First-principles data

Formula  Space group  System  Functional  Remark  Result
wurtzite ZnO  P63mc  Cu on Zn's site next to N on O's site, charge +2, spin 1, about Cs symmetry, nucleus: Cu with 2 O at 1.85 Å and 1 N at 1.87 Å, part of the defect, 1.87 Å from the atom with the most spin  PBEsol on HSE06 geometries  transition-metal guests' couplings missed their lab check; much of the isotropic part may be the PAW potential's error; the orbital term is left out, and may be large  isotropic ⁶³Cu hyperfine coupling a -129 MHz
gaseous SiF2(NH2)2  -  name: diaminodifluorosilane  binary-encounter-Bethe (BEB) theory on Hartree-Fock orbitals with an ωB97M-V threshold  not checked against measurements  total electron-impact ionization cross section at 12 eV 0.233 Å²; total electron-impact ionization cross section at 15 eV 0.801 Å²; total electron-impact ionization cross section at 20 eV 2.03 Å²; total electron-impact ionization cross section at 30 eV 4.84 Å²; total electron-impact ionization cross section at 50 eV 7.69 Å²; total electron-impact ionization cross section at 70 eV 8.70 Å²
beta-trisilicon tetranitride  -  Zr dopant on a Si site (Zr_Si), charge-state-specific ground-state geometry  r²SCAN  not checked against measurements  transition level above valence band (0/-1) 3.85 eV; pressure coefficient of the transition level's height above the valence band (0/-1) 11 meV/GPa; pressure coefficient of the transition level's depth below the conduction band (0/-1) 4 meV/GPa
Co/Si-terminated CoSi(100) with adsorbed Co(CH2CHCH2)(CO)2  -  -  rev-vdW-DF2  -  shortest bond from adsorbate Co to surface Si 2.28 Å; shortest bond from adsorbate Co to surface Co 2.58 Å; shortest bond from adsorbate C to surface Co 1.92 Å; longest Co-C bond length within the adsorbate 2.10 Å; longest C-C bond length within the adsorbate 1.48 Å; longest C-O bond length within the adsorbate 1.18 Å
Ir (111) surface, no adsorbates  -  etch step HBr(g) → Br (on 3 Ir) + H (on 1 Ir) (HBr breaking its H-Br bond), A = 1.02 nm² per surface cell  r2SCAN+rVV10  not checked against measurements; no saddle was found  activation barrier (from the start of the path) 0.00 eV
a-SiCN:H with 39 at.% H (modeled as Si36N22C28H54)  -  one triplet O2 molecule, at rest in the lowest-energy site of one cell, centered 2.31 Å from the nearest atom of the pristine glass, shortest contact O–H 2.39 Å  r2SCAN+rVV10  the glass is a bond-switching model; the search can miss sites where the gas takes an electron or reacts  harmonic wavenumber of the guest with the glass held still (highest mode) 1610 cm-1; harmonic wavenumber of the guest with the glass held still (2nd highest mode) 140 cm-1; harmonic wavenumber of the guest with the glass held still (3rd highest mode) 120 cm-1; harmonic wavenumber of the guest with the glass held still (4th highest mode) 80 cm-1; harmonic wavenumber of the guest with the glass held still (5th highest mode) 60 cm-1; harmonic wavenumber of the guest with the glass held still (6th highest mode) 50 cm-1
bare TiN(100) versus amorphous SiO2 with 4.1 OH per nm²  -  initial uptake of tricarbonyl(trimethylenemethane)ruthenium after the inhibitor trimethoxy(propyl)silane (100 Pa; a layer with a one-molecule gap in each cell wherever it stays), precursor at 10 Pa  transition-state theory on optB88-vdW//r2SCAN+rVV10 (no better than guessing on published processes)  r2SCAN+rVV10 missed its lab check on sticking probabilities; first steps on ideal surfaces, not a film's selectivity; one patch of a glass that a learned potential made; the limits are for a further step that takes 1 s or no time; the reference surface relaxed to a lower form; the slab has a lower form; this approach missed its lab check on selectivity  lower limit of log10 of the uptake rate on TiN(100) over that on SiO2 (150 °C) -2.8; lower limit of log10 of the uptake rate on TiN(100) over that on SiO2 (250 °C) 4.6; lower limit of log10 of the uptake rate on TiN(100) over that on SiO2 (350 °C) 2.0; upper limit of log10 of the uptake rate on TiN(100) over that on SiO2 (150 °C) 4.6; upper limit of log10 of the uptake rate on TiN(100) over that on SiO2 (250 °C) 12.9; upper limit of log10 of the uptake rate on TiN(100) over that on SiO2 (350 °C) 10.8
ferroelectric orthorhombic (Pca2_1) Hf0.5Zr0.5O2 with 1.56% uncompensated oxygen vacancies (per O site)  -  (001) growth plane, -2% biaxial strain, disorder represented by a single quasi-random Hf16Zr16O63 supercell  DFT-LDA  not checked against measurements  lattice constant a 5.093 Å; lattice constant b 4.897 Å; lattice constant c 5.079 Å
GaP (gallium monophosphide)  -  F dopant on a P site (F_P), q = +2, F relaxed off-site, no electron–phonon scattering, defect density 1e20 cm⁻³  r2SCAN + T-matrix and Boltzmann transport  this method missed its lab check on dopants that give free carriers; the defect's scattering is probably a little low  mean phonon-defect scattering rate (0.5 THz) 0.070 ns⁻¹; mean phonon-defect scattering rate (1 THz) 1.4 ns⁻¹; mean phonon-defect scattering rate (1.5 THz) 12 ns⁻¹; mean phonon-defect scattering rate (2 THz) 68 ns⁻¹; mean phonon-defect scattering rate (3 THz) 75 ns⁻¹
amorphous multicomponent oxide with In, Ga and Zn cations in a mole ratio of 2:1:2  -  Zn atom (bonded to 4 O; to 5 O without the defect; 2.95 Å from the defect) at interstitial H (charge -1; as H on metal; nearest metals Zn at 1.8 Å, In at 1.8 Å, Zn at 3.0 Å, Ga at 3.0 Å and In at 3.0 Å)  HSE06 on r2SCAN geometries  such values missed their lab check; a learned potential made the glass; usually not the lowest form at this charge; includes a lasting rearrangement of the glass  quadrupole coupling C_Q of ⁶⁷Zn 20.1 MHz
ionizing electron–AlH(SH) collision in the gas phase that yields the AlH cation, a neutral SH fragment and 2 free electrons  -  -  CCSD(T)//ωB97X-D3(BJ)  not checked against measurements  thermochemical threshold energy at 0 K 10.87 eV
Ni-terminated δ-Ni2Si(100) with F substituted for one Si atom 3.5 Å below the surface  -  unit cell with b < a < c  rev-vdW-DF2  -  height of F above the clean surface's top atoms -3.47 Å; displacement of F from the lattice site 0.41 Å; distance from F to the nearest Ni 2.07 Å; Bader charge of F -0.72 e; largest displacement of a host atom 0.33 Å
Re(0001) with 1.0 O/nm² on the terrace  -  etch step *ReO + *O → ReO2(g) (the Re is an adatom, and takes O from the terrace), A = 1.05 nm² per surface cell  RPBE//r2SCAN+rVV10  not checked against measurements  reaction energy (to the adsorbed products, before desorption) 0.42 eV; reaction energy (to the adsorbed product in its lowest form found) -0.16 eV
gaseous AlMe2I  -  name: iododimethylaluminium  PBE0-D3(BJ)//ωB97X-D3(BJ)  -  vertical ionization energy 9.14 eV; adiabatic ionization energy 8.97 eV
SiHMe3 adsorbed on bare α-Al2O3(0001)  -  adsorbed without dissociation, 0.73/nm²  HSE06-D3//r2SCAN+rVV10  not checked against measurements; at best metastable, as a reacted form is lower in r2SCAN+rVV10  adsorption energy (negative if bound) -1.14 eV
gaseous Co(allyl)(CO)3  -  name: (allyl)tricarbonylcobalt  binary-encounter-Bethe (BEB) theory on Hartree-Fock orbitals with an ωB97M-V threshold  not checked against measurements; its ionization threshold is unsure; Hartree-Fock's electronic state may differ from DFT's  total electron-impact ionization cross section at 50 eV 15.0 Å²; total electron-impact ionization cross section at 70 eV 16.8 Å²; total electron-impact ionization cross section at 100 eV 17.3 Å²; total electron-impact ionization cross section at 200 eV 15.0 Å²; total electron-impact ionization cross section at 500 eV 9.56 Å²; total electron-impact ionization cross section at 1000 eV 6.01 Å²
bimolecular oxidative-addition reaction between IrCl3(g) and SiH4(g) producing IrH(SiH3)Cl3(g)  -  -  PW6B95-D3(BJ)//ωB97X-D3(BJ)  the same calculation in ωB97M-V missed its lab check on activation energies; spin-contaminated; a lower saddle may exist; strong spin-orbit coupling is left out  transition-state enthalpy at 298 K (relative to the separated reactants, singlet path, step 2 of 2) -87.0 kJ/mol
amorphous multicomponent oxide with In, Ga and Zn cations in a mole ratio of 3:2:1  -  Ga atom (bonded to 4 O; 3.25 Å from the defect) at an O vacancy holding one H (charge -1; as H on metal; the missing O was bonded to 2 In and 1 Zn; nearest metals In at 2.0 Å, Zn at 2.3 Å, In at 2.5 Å, Ga at 2.8 Å and Ga at 3.4 Å)  LAK on r2SCAN geometries  such values missed their lab check; a learned potential made the glass; it may ionize in a larger cell; metals trap two of the electrons, and in HSE06 such forms are almost never as stable as charge +1  quadrupole coupling C_Q of ⁷¹Ga -10.9 MHz
polar Pca2₁ phase of ZrO2 with 6.25 cat.% Sc and compensating vacancies on 1.56% of O sites  -  0 GPa, one Zr30Sc2O63 quasirandom supercell, spatially uniform +P to −P switching, cross-plane oxygen motion through Pbcm  r2SCAN+rVV10  not checked against measurements  switching barrier 132.6 meV per formula unit; energy of the reversed state relative to the start, with the dopants left in place 1.5 meV per formula unit; spontaneous polarization (half the charge switched along c) 66.4 μC/cm²
Pb2ZrTiO6 (lead zirconate titanate 50/50)  R3m  Bi dopant on a Pb site (Bi_Pb), site 3a, first shell 9 × O at 2.77 Å on average, in the dopant's best-case growth limit, with Bi at 0 eV and Pb at -0.34 eV versus their elemental reference phases  r2SCAN with HSE06 band edges  a lower state may be missing; not checked against measurements  formation energy with Fermi level at valence band top (charge +1) -1.89 eV; formation energy with Fermi level at valence band top (charge -1) 4.93 eV; formation energy with Fermi level in mid gap 0.05 eV
butanal adsorbed on Si(100)-(2×1), with one Cl on each dimer atom  -  coverage 0.85 per nm², intact  HSE06-D3//r2SCAN+rVV10  not checked against measurements; at best metastable, as a reacted form is lower in r2SCAN+rVV10  adsorption energy (negative if bound) -0.31 eV
amorphous multicomponent oxide with In, Ga and Zn cations in a mole ratio of 1:1:2  -  Zn atom (with a share of the trapped electrons; neighbours O at 1.97, 2.00 and 2.01 Å; nearest metal In at 2.53 Å; 2.34 Å from the defect) at an O vacancy holding one H (charge -1; as H on metal; the missing O was bonded to 1 In, 1 Ga and 2 Zn; nearest metals Zn at 2.1 Å, In at 2.3 Å, Zn at 2.3 Å, Ga at 2.5 Å and Ga at 3.4 Å)  r²SCAN  not checked against measurements; a learned potential made the glass; metals trap two of the electrons, and in HSE06 such forms are almost never as stable as charge +1; includes a lasting rearrangement of the glass; without the cell's charged background, about 0.2 eV higher per unit of positive charge; with the core hole its sign may differ  initial-state Zn 1s binding-energy shift (relative to its element's mean in the defect-free film) 0.78 eV; initial-state Zn 1s binding-energy shift (relative to the same atom without the defect) 0.61 eV
splitting of the silicon model compound Si(SiH3)2F-SiH3 at the Si-Si bond by the OH⁻ anion in water  -  3 additional explicit waters, etchant concentration 1 mol/L, associative mechanism, alternative to the lowest-energy path located  ωB97M-V/C-PCM//B3LYP-D4  this method missed its lab check  Gibbs energy barrier at 25 °C (largest rise from the reactants or any minimum reached first) 28.0 kJ/mol
amorphous Ta2O5 surface with an OH density of 4.7 nm⁻²  -  HfCl4 adsorbed on a full inhibitor layer of bis(dimethylamino)dimethylsilane (bound by SiMe2(NMe2)2 + H* → SiC4H12N* + C2H7N; 3.1 per nm²), A = 1.27 nm², P = 10 Pa  transition-state theory on optB88-vdW//r2SCAN+rVV10  not checked against measurements; one patch of a glass that a learned potential made; the slab has a lower form; with estimated vibrations  log10 of the equilibrium fractional coverage by the intact molecule, ignoring reactions (250 °C) -7.8
bare, unpassivated (001) surface of the C54 polymorph of TiSi2  -  surface Ti atom (bonded to 8 Si, and to S of the adsorbate; level with the adsorbate-free surface's top heavy atom) beside intact adsorbed thiophene, coverage = 0.64/nm2  PBEsol ΔSCF on r2SCAN+rVV10 geometries  its lab check passed, but had no case like this; the thin slab distorts; the surface is metastable, as it has a lower form  core-level Ti 2p3/2 binding-energy shift (relative to the substrate's own line) 0.47 eV
θ-copper dialuminide  -  -  HSE  not checked against measurements  Fermi surface area summed over both spins 39.7 Å⁻²; mean Fermi velocity 13.8 ×10⁵ m/s; density of states at the Fermi level 0.278 states/(eV atom)
a free-standing (110) film of 5 cation layers cut from monoclinic (P21/c) HfO2  -  bare  r2SCAN+rVV10  not checked against measurements  mean cation Bader charge in cation layer 1 (counted from the face with the higher vacuum level) 2.57 e; mean cation Bader charge in cation layer 2 (counted from the face with the higher vacuum level) 2.64 e; mean cation Bader charge in cation layer 3 (counted from the face with the higher vacuum level) 2.65 e; mean cation Bader charge in cation layer 4 (counted from the face with the higher vacuum level) 2.63 e; mean cation Bader charge in cation layer 5 (counted from the face with the higher vacuum level) 2.58 e
gas-phase reaction Ti(OMe)4(PH3) → Ti(OMe)4 + PH3  -  -  ωB97M-V//PBE0-D3(BJ)  not checked against measurements; a ligand is only loosely held  bond dissociation enthalpy at 298 K 10.8 kJ/mol; Gibbs energy of reaction at 298 K and 1 bar -22 kJ/mol; Gibbs energy of reaction at 500 K and 1 bar -47 kJ/mol; Gibbs energy of reaction at 700 K and 1 bar -71 kJ/mol
a-SiO2 (4.1 OH/nm²)  -  band of the Si-C stretch of CH3 bonded to Si (mixed with the motion of the slab's own bonds; one mode per cell) at the reacting site after the step O-H* + SiMe3Cl → O-SiMe3* + HCl, A_cell = 1.5 nm²  rev-vdW-DF2  not checked against measurements; one small patch, and a learned potential made the glass; the product may have lower forms; less sure, as it couples to atoms that were held  infrared intensity (per cell, field normal to the surface) 6.0 km/mol
amorphous In-Zn-O with In:Zn = 5:1  -  In atom (bonded to 5 O at 2.09 to 2.26 Å), sample 2, generated by quenching, no defect introduced  r2SCAN with semicore states  such values missed their lab check, which had only other elements; a learned potential made the glass  quadrupole coupling C_Q of ¹¹⁵In 231 MHz
amorphous Ga-Zn-O with Ga:Zn = 5:1  -  O atom (neighbours Zn at 1.94 Å (which has 4 O), Ga at 1.96 Å (5 O), Ga at 2.06 Å (4 O), Zn at 2.16 Å (4 O); 3.0 Å from the defect) at an O vacancy holding two H (charge +1; as one H on metal and a hydroxyl; the missing O was bonded to 3 Ga; nearest metals Ga at 1.8 Å, Ga at 1.9 Å, Ga at 2.3 Å, Zn at 2.8 Å and Ga at 3.0 Å)  LAK on r2SCAN geometries  a learned potential made the glass; this form is never the stable one in HSE06  net s spin on the atom (in its PAW sphere) 0.009 electrons; net p spin on the atom (in its PAW sphere) 0.068 electrons
amorphous InGaZnO4 with 6.9 OH per nm²  -  surface O atom (bonded to H and Ga, and to Zr of the adsorbate; 0.9 Å below the adsorbate-free surface's top heavy atom) beside intact adsorbed Zr(NMe2)4, coverage 0.86 per nm²  HSE06 ΔSCF on r2SCAN+rVV10 geometries  its lab check passed, but had no case like this; one small patch, and a learned potential made the glass; the surface is metastable, as it has a lower form; at best metastable, as a reacted form is lower  core-level O 1s binding energy (from the vacuum level of the adsorbate-free surface, calibrated to one measured line) 536.22 eV; core-level O 1s binding-energy shift (relative to the substrate's own line) 1.68 eV